{"compound": "ordered Mg0.2Zn0.8O", "space_group": "I-4, no. 82", "method": "LDA", "hole effective mass (harmonic mean over directions) [m0]": 0.612, "VRH shear modulus G [GPa]": 34.57, "Young's modulus (Voigt–Reuss–Hill average) [GPa]": 96.69, "c11 [GPa]": 194.7, "c12 [GPa]": 132.6}